Computed values

At the transition-state theory on rev-vdW-DF2//r2SCAN+rVV10 (no better than guessing on published processes) level, the initial uptake of MoCl5 after the inhibitor 1-hexyne (100 Pa; a layer with a one-molecule gap in each cell wherever it stays) on bare Mo(110) vs. amorphous Si3N4, NH2 and NH densities 4.3 and 4.3 nm⁻² (at 10 Pa precursor) (remark: this method missed its lab check on sticking probabilities; first steps on ideal surfaces, not a film's selectivity; one patch of a glass that a learned potential made; the limits are for a further step that takes 1 s or no time; the slab has a lower form; this approach missed its lab check on selectivity; uptake on Mo(110) is rough; uptake on Si3N4 may be too high) shows a minimum log10 ratio of the uptake rate on Mo(110) to that on Si3N4 at 550 °C of -6.9 and an upper bound of log_10(r_Mo(110)/r_Si3N4), r = uptake rate, at 550 °C of -2.9.